Computed values

crystal, case, method, remark, "log10 of the net rate per site in s⁻¹ at 150 °C, for this reaction in the absence of competing ones", "log10 of the net rate per site in s⁻¹ at 250 °C, for this reaction in the absence of competing ones", "log10 of the net rate per site in s⁻¹ at 350 °C, for this reaction in the absence of competing ones"
wurtzite CoO(0001) with 5.7 bridging OH per nm² (a model of cobalt's native oxide), "reaction O-H* + Ru(tmm)(CO)3 → O-Ru(CO)3(tmm·H)* (Ru(tmm)(CO)3 = tricarbonyl(trimethylenemethane)ruthenium) at a full inhibitor layer of (dimethylamino)trimethylsilane (bound by SiMe3(NMe2) + H* → SiC3H9* + C2H7N; 2.8 per nm²), less one molecule per cell,, 1.40 nm² cell, gas at 10 Pa", transition-state theory on r2SCAN+rVV10, "not checked against measurements; the product can fall back, so it assumes a further step that takes 1 s; with estimated vibrations", -10.7, -11.3, -11.7
amorphous HfO2 with 6.7 OH per nm², "reaction O-H* + HfCpCl3 → O-HfCl3* + CpH (HfCpCl3 = trichloro(cyclopentadienyl)hafnium) at a full inhibitor layer of butanethiol (bound by BuSH + OH* → C4H9S* + H2O; 3.3 per nm²), 1.19 nm² cell, gas at 10 Pa", transition-state theory on optB88-vdW//r2SCAN+rVV10, "not checked against measurements; a surface atom is drawn up, over an unknown barrier; an unconfirmed saddle; one patch of a glass that a learned potential made; the separated products may be too high; with estimated vibrations", -11.4, -7.5, -6.5